Simulation summary

Ca4Ti3O10 (I4/mmm) was studied in r²SCAN, where its electron DOS effective mass equals 1.5 m_e, its effective DOS Nc (T = 300 K) equals 4.4e+19 cm^-3, its spacing of the two lowest CBs equals 0.01 eV, its mh equals 2.2 m_e, its hole density-of-states effective mass equals 3.2 m_e and its Nv at 300 K equals 1.4e+20 cm^-3.